As measured, Fe2O3 (hematite, R-3c) has a bulk modulus of 225 GPa (isothermal). When ferric oxide (Fe2O3) (#12) is calculated with r²SCAN+U, the bulk modulus is 173 GPa.
We ran r²SCAN+DMFT at 600 K with no U on the anions, paramagnetic, from the conductivity under 0.5 eV on Ti2VN3 (#164) (double counting: following, bands: r2scan, kelvin: 600, wavelength: 633) and found that its plasma energy of the conductivity under 0.5 eV by DMFT is 4.96 eV.
We ran r2SCAN on CrTiN2 (#63) and found that its volume is 9.9 Å³/atom.
We ran r²SCAN, from the Fermi surface on Ti4Mo3 (#148) and found that its mean plasma frequency is 3.08 eV.
We ran r²SCAN+U+rVV10 on MnV3Cl8 (#164) and found that its largest atomic moment is 4.47 μB, its magnetisation is 0.00 T and its lead of parallel spins over the best other order is -20 meV per magnetic atom.
When SmHfZr4GeNbO16 (#3) is calculated with r2SCAN, the volume is 12.0 Å³/atom.
When KInS2 (R-3m) is calculated with HSE06, the calculated least direct gap is 3.20 eV and the calculated band gap with spin-orbit coupling is 3.01 eV.
When WRe8C (#187) is calculated with time-dependent r²SCAN, the main peak of electron energy loss by TDDFT is 28.3 eV.
We ran phonons alone in r²SCAN, at 300 K on CaCu2Al (#166) and found that its mean free path of electrons at 300 K in r2SCAN, with any correction for spin-orbit coupling is 7.2 nm and its phonon-limited resistivity at 300 K is 21.74 μΩ cm.
When Cu2Be13Te14 (#6) is calculated with HSE06, the calculated least direct gap is 1.08 eV.
When MgGe2O5 (#62) (temperature: 300) is calculated with Boltzmann equation in r²SCAN, the mean lattice thermal conductivity at 300 K by the Boltzmann equation in r2SCAN is 7.47 W/(m K), the lattice thermal conductivity in its worst direction at 300 K by the Boltzmann equation in r2SCAN is 2.63 W/(m K), the ratio of the best direction's lattice thermal conductivity to the worst's at 300 K by the Boltzmann equation in r2SCAN is 6.41, the mean width of the phonons, as a share of their frequency, at 300 K by the Boltzmann equation in r2SCAN is 1.81 % and the share of the lattice thermal conductivity that is tunnelling between modes at 300 K by the Boltzmann equation in r2SCAN is 5.85 %.
We ran r2SCAN on VRuB2 (Pmc21) and found that its bulk modulus is 280 GPa.
We ran r²SCAN+rVV10 on the (100) facet of Nd2AlTiO5N (#11) and found that its surface energy is 1.73 J/m2.
We ran HSE06 on CaWON2 (#145) and found that its calculated band gap is 2.16 eV.
We ran r2SCAN on Pd3SnO8 (#3) and found that its volume is 10.8 Å³/atom.
We ran r²SCAN+rVV10 on the (10-1) facet of selenium dioxide (SeO2) (#4) and found that its surface energy is 0.19 J/m2.